Simulation summary

lanthanum-doped tetragonal ZrO₂ (space group P42/nmc) with La on 6.25% of its cation sites and compensating vacancies on 1.56% of its O sites, stress-free, Zr₃₀La₂O₆₃ SQS supercell, one configuration by DFT (r2SCAN) (remark: the same calculation in r2SCAN+rVV10 missed its lab check) => ΔE relative to the polar Pca2_1 phase 4.1 meV per formula unit
HfO₂ with the monoclinic P21/c structure and dual cation substitution by In (12.5%) and Ta (12.5%), stress-free, Hf₂₄In₄Ta₄O₆₄ SQS supercell, one configuration by DFT (LDA) (remark: not checked against measurements) => ΔE relative to the polar Pca2_1 phase -36.4 meV per formula unit